crystal	case	functional	remark	result
an As vacancy near the interface of Al2O3 on In0.5Ga0.5As(110)	3.1 Å into the In0.5Ga0.5As from interface 1, the upper (110) face of In0.5Ga0.5As against Al2O3, at a site bonded to 2 Ga + 2 In	hybrid DFT (HSE06)	one site in one model; one charge is only metastable; not converged with the cell's size; this method missed its lab check	E(+3/+1) − E_V, with E_V of In0.5Ga0.5As -0.16 eV; depth of the (+3/+1) level below the In0.5Ga0.5As conduction band minimum 0.68 eV; E_t − E_v (+3/+1), a-Al2O3 3.92 eV; trap depth below the conduction band of amorphous Al2O3, +3/+1 transition 1.52 eV; E(+2/+1) − E_V, with E_V of In0.5Ga0.5As -0.32 eV; depth of the (+2/+1) level below the In0.5Ga0.5As conduction band minimum 0.84 eV
In_P defect close to the pseudomorphic In0.5Ga0.5As-on-InP(001) interface	depth 5.2 Å in InP from interface 1, 4 In nearest neighbours	TASK	one site in one model; one charge is only metastable; the same calculation in HSE06 missed its lab check	E(-1/-2) − E_V, with E_V of In0.5Ga0.5As 0.86 eV